At the HSE06@PBE level, SnSi7 (space group Pm) (-1% biaxial strain in the (001) plane) shows a theoretical energy band gap of 0.71 eV.
According to PBE0, the copper thallium gallium sulfide Cu2TlGaS4 (space group No. 82) has a theoretical energy band gap of 1.56 eV.
At the PBE0 level, HfTi3O8 (space group Cmmm) shows a theoretical energy band gap of 4.13 eV.
According to HSE06@PBE, AlBP2 (space group No. 156) has a theoretical energy band gap of 1.09 eV.
At the LAK level, MgAg3 intermetallic (space group No. 65) shows a theoretical energy band gap of 0.00 eV.
In experiments on SiC (4H, P63mc) at ambient pressure, the band gap is 3.3 eV (indirect). At the GFN1-xTB (tight binding) level, 4H-silicon carbide (under an applied pressure of 15 GPa) shows a theoretical energy band gap of 2.40 eV.
According to HSE06@PBE, ZrGe2SiO8 (space group No. 44) has a theoretical energy band gap of 4.34 eV.
At the HSE06@PBE level, MgSeO4 (space group Cmcm) (on the lattice of MgSO4) shows a theoretical energy band gap of 5.21 eV.